Computed values

Within PBEsol, TiPdGe (10-10) (P-62m) (thickness t = 3.8 Å) is found to have a work function φ of 4.67 eV.
Within PBEsol, a (001) slab of In (thickness: approx. 13 Å) is found to have a work function φ of 3.70 eV.
rock salt SnAs (110) (thickness t = 6.1 Å) was studied in PBE, where its work function φ equals 4.64 eV.
Within WC, TiWTe₈ (110) (P422) (thickness t = 9.1 Å) is found to have a work function φ of 3.95 eV.
B₂NP (11-20) (R3m) (thickness t = 4.3 Å) was studied in PBEsol, where its work function φ equals 5.54 eV.
Within LDA, BaTl₂ (10-10) (P6₃/mmc) (thickness t = 9.1 Å) is found to have a work function φ of 3.91 eV.
In experiments on NbB2 (P6/mmm), the work function is 3.65 eV (probably effective work function, type uncertain, thermionic emission). Within LDA, AlB2-type NbB₂ (10-11) (P6/mmm) (thickness t = 16.6 Å) is found to have a work function φ of 4.70 eV.
Within PBEsol, a sheet of Y2C2IBr is found to have a work function φ of 4.53 eV.
Experiment gives Y (hcp, P63/mmc) a work function of 3.1 eV (polycrystal). Within PBEsol, hcp Y (10-11) (thickness t = 13.6 Å) is found to have a work function φ of 3.20 eV.
A two-dimensional crystal of SnSiTe (P4/nmm) (2-layer stack) was studied in LDA, where its work function φ equals 5.20 eV.
Ti₂SiGe₃ (100) (C2) (thickness t = 8.7 Å) was studied in LDA, where its work function φ equals 4.37 eV.
Within LDA, TiSi2-type TiGe₂ (001) (thickness t = 13.2 Å) is found to have a work function φ of 4.20 eV.
Within PBE, a (100) film of IrCo2Ni (about 10 Å thick ({100} on the underlying tetragonal axes)) is found to have a work function φ of 4.69 eV.
WAs (110) (I4₁md) (thickness t = 7.1 Å) was studied in PBEsol, where its work function φ equals 4.56 eV.
Within rev-vdW-DF2, PtCoSi₄ (11-20) (R-3m) (thickness t = 7.7 Å) is found to have a work function φ of 5.22 eV.
Ru₂Cu₃Al₅ (110) (C2/m) (thickness t = 4.0 Å) was studied in BLYP, where its work function φ equals 3.92 eV.
Within PBE, a Ga substitutional on Sn in a sheet of ZrSnSe₄ (substituted fraction x = 1/6) is found to have a work function φ of 6.02 eV.
Within PBE, the (110) surface of Ti2Ag (I4/mmm) (4.0 Å film) is found to have a work function φ of 3.85 eV.
The (100) surface of Mn2Sb (P4/nmm) (3.9 Å film) was studied in PBE (remark: not the ground state), where its work function φ equals 3.94 eV.
Within r2SCAN, Li₅In₄ (0001) (P-3m1) (thickness t = 8.8 Å) (remark: doubtful) is found to have a work function φ of 2.87 eV.
Nb₂CN (11-20) (P3m1) (thickness t = 5.0 Å) was studied in vdW-DF-C09, where its work function φ equals 3.89 eV.
Ti₂Mo₃ (100) (C2/m) (thickness t = 12.7 Å) was studied in RPBE, where its work function φ equals 2.69 eV.
PtPdSi₂ (100) (Pmn2₁) (thickness t = 3.6 Å) was studied in PBE, where its work function φ equals 4.90 eV.
Within PW91, the (001) surface of BeHg2Zn (P21) (6.3 Å film) is found to have a work function φ of 4.25 eV.
Within HSE06, a (0001) slab of Sb (t ≈ 11 Å, outermost Sb atoms replaced with As) (remark: doubtful: this k-mesh is coarse for a metal) is found to have a work function φ of 5.13 eV.
L11 NiCu (11-20) (thickness t = 3.7 Å) was studied in optB88-vdW, where its work function φ equals 4.34 eV.
As measured, the (111) surface of Cu (Fm-3m) has a work function of 4.85 eV ((111) face). Within r2SCAN+D3(BJ), Cu (111) (thickness t = 16.8 Å) is found to have a work function φ of 4.77 eV.
The (111) surface of L12 AuCu3 (Pm-3m) (6.6 Å film) was studied in PBE+D3(BJ), where its work function φ equals 4.83 eV.
Within optB88-vdW, the (001) surface of ScAg2 (I4/mmm) (4.5 Å film) is found to have a work function φ of 4.14 eV.
A two-dimensional crystal of Zr₂SSe₂Te (Pm) (2-layer stack) was studied in LDA (remark: doubtful), where its work function φ equals 5.49 eV.
WMoGe₂Si₂ (010) (Amm2) (thickness t = 4.6 Å) was studied in PBE, where its work function φ equals 4.44 eV.
A (111) slab of Co (t ≈ 8 Å, outermost Co atoms replaced with Ni) was studied in PBE, where its work function φ equals 4.88 eV.